Simulation summary

aqueous B(OH)₂-OB(OH)₂ + HF + H₃O⁺ reaction (B–O cleavage, B₂O₃ cluster model), associative mechanism, 3 additional explicit waters, preformed etchant complex at 1 mol/L by B3LYP-D4/C-PCM (remark: this method missed its lab check) → ΔG(lower → upper point) at T = 25 °C using the barrier-determining pair from ωB97M-V 50.1 kJ mol⁻¹
superlattice of alternating rutile TiO₂ and SnO₂ layers in the (110) orientation, alternating layers 3 and 1 cation planes thick, mechanically free by r2SCAN+rVV10 (remark: not checked against measurements; the rutile cell can't hold a distortion that may lower it) → formation energy from 0.75 rutile TiO₂ and 0.25 rutile SnO₂ 78.5 meV per formula unit
adsorbate layer of (CH₃)₃CN on NbSi₂(101̄2) with Si termination, slab cell with a surface area of 1.53 nm² by rev-vdW-DF2 (remark: not checked against measurements; the surface itself rearranges; may be far too high, as forms that rebuild the surface were set aside) → adlayer formation energy per adsorbate at 4.6 nm⁻², from CH₄(g), NH₃(g) and H₂(g) 2.80 eV
amorphous multicomponent oxide with In, Ga and Zn cations in a mole ratio of 10:1:1, O atom (neighbours Ga at 1.88 Å (which has 4 O), In at 2.06 Å (4 O), In at 2.07 Å (5 O)), pristine, quenched model 4, 1 eV broadening, energies calibrated against the measured ZnO peak by r2SCAN with a full core hole (remark: not checked against measurements; a learned potential made the glass) → oxygen K-edge photoabsorption cross section at peak 1 of 2 1.04 Mb, oxygen K-edge photoabsorption cross section at peak 2 of 2 0.36 Mb
oxygen vacancy in TiN(001)/a-ZrO₂/TiN(001) stack with 5.2 extra O atoms per nm², amorphous ZrO₂ region, 7.3 Å away from the last atomic plane of the electrode at interface 2, bonded to 3×Zr, 8.6×10¹³ cm⁻² by HSE (remark: one site in one model; the defect moves or rebonds away from this site; includes another atom's leaving its site; only metastable here; includes a wider rearrangement of the stack; a lone defect's would differ; not checked against measurements) → formation energy at the metal gate Fermi level, chemical potential from O₂ molecules 3.73 eV, gettering energy of this site's O into the electrode on an inner N site, the N moving towards the interface or into it (negative if exothermic) 3.56 eV, O scavenging energy with this site's O substituting at an already empty N site in the electrode (negative = energy gain) -0.61 eV, ΔE(O: this site → nearer interface), negative if favorable 2.50 eV
monolayer MoSe₂ on monolayer WSe₂ at 0° twist with AbA CaC stacking, sites lettered from the bottom, anions in capitals, strained to a common lattice, doped by two symmetric gates, carriers at 300 K, atoms held fixed, steps are vacuum above minus below, each extrapolated to the plane midway between the outermost atoms by r2SCAN+rVV10 (remark: this method missed its lab check) → electrostatic potential jump at a sheet electron density of 3×10¹³ cm⁻² -185.2 mV
the reaction SiCl3I* → SiCl3* + I* on Co/Si-terminated CoSi(100) by rev-vdW-DF2 (remark: not checked against measurements) → ΔE_rxn (species adsorbed separately) -1.40 eV
Si-terminated NiSi₂(111) slab with adsorbed cyclo[CH(CH₂CH₃)CH₂CH₂CH₂CH₂] by rev-vdW-DF2 (remark: this method missed its lab check on binding energies) → ΔG of adsorption at 200 °C and a pressure of 10 Pa, harmonic adsorbate model 0.72 eV, ΔG of adsorption at 300 °C and a pressure of 10 Pa, harmonic adsorbate model 0.97 eV, ΔG of adsorption at 400 °C and a pressure of 10 Pa, harmonic adsorbate model 1.22 eV
Mo (Im3̄m), La_Mo by RPBE + defect scattering theory → residual resistivity per atomic percent in the dilute limit 5.30 μΩ cm per at.%
an O vacancy in amorphous Ga-Zn oxide (Ga:Zn = 1:1), 162-atom sample no. 5 by HSE06 (relaxed in HSE06) + transition-state theory with r2SCAN prefactors (remark: a learned potential made the glass; not checked against measurements; a lower path may be missing) → activation energy of the defect's diffusivity at charge +2, 100 to 400 °C 1.50 eV, log10 of the Arrhenius prefactor of the diffusivity in cm²/s for charge +2 between 100 and 400 °C -1.6
gaseous WCl2Br2, name: dibromodichlorotungsten by ωB97M-V//ωB97X-D3(BJ) → ground-state spin multiplicity (2S + 1) 3
HfO2/SiO2 on Si0.75Ge0.25(001) strained to Si, O atom (bonded to 2 Si at 1.62 to 1.69 Å with an angle of 140°; 3.4 Å from the defect's centre; 1.0 Å into the amorphous SiO2 from the Si0.75Ge0.25/SiO2 interface at the channel's upper face) at a Si dangling bond (backed by two Si and one Ge) (charge -1; 0.1 Å into the Si0.75Ge0.25 from the Si0.75Ge0.25/SiO2 interface at the channel's upper face) in a stack by PBEsol ΔSCF on HSE06 geometries (remark: atoms' shifts narrowly missed their lab check; one small model of the interface; the alloy is an ordered stand-in) → O 1s XPS chemical shift from the mean line inside the amorphous SiO₂ on the top face of the channel in the defect-free stack -1.11 eV, initial-state part of the O 1s shift (relative to the mean line inside the amorphous SiO2 on the channel's upper face without the defect) -0.38 eV, final-state (screening) part of the O 1s shift (relative to the mean line inside the amorphous SiO2 on the channel's upper face without the defect) -0.73 eV
N-for-O substitution in the amorphous Al₂O₃ layer of an Mo(110)-electrode stack, interface #1, 1.1 Å from the electrode's outermost atomic layer, first shell of 1 Al and 3 Mo, 8.9×10¹³/cm² by HSE (remark: one site in one model) → ΔN_Bader of the electrode due to the defect (positive for electrons gained) -0.25, QTAIM atomic charge of N -1.62 e
polar orthorhombic ZrO₂ (space group Pca2_1) with 6.25% of the cations replaced by Sc and 3.12% by Mo, σ = 0, Zr₂₉Sc₂MoO₆₄ SQS (one configuration), monodomain, direction 1 = longest axis, direction 3 = +P defined from the fluorite structure by r²SCAN (remark: not checked against measurements) → piezoelectric tensor element e33 -2.04 C/m², piezoelectric tensor element e31 -3.08 C/m², piezoelectric tensor element e32 -2.48 C/m², piezoelectric tensor element e15 -0.42 C/m², piezoelectric tensor element e24 0.68 C/m²
the reaction SiH2Br* → SiH2* + Br* on Si-terminated hexagonal MoSi2(10-11) by optB88-vdW//rev-vdW-DF2 (remark: not checked against measurements; the surface itself rearranges) → ΔE_rxn (species adsorbed separately) -0.61 eV
ScCu₂ (I4/mmm), J ⟂ [11̄0] within the (111) surface plane, single crystal, Fuchs-Sondheimer-type diffuse surfaces with p = 0 by r2SCAN + a Boltzmann size-effect model (remark: not checked against measurements; its bulk resistivity comes from a calculation that missed its lab check) → electrical resistivity at T = 295 K for a square cross-section interconnect line with 5 nm width 46.7 μΩ cm, electrical resistivity at T = 295 K for a square cross-section interconnect line with 10 nm width 30.5 μΩ cm, electrical resistivity at T = 295 K for a square cross-section interconnect line with 20 nm width 22.2 μΩ cm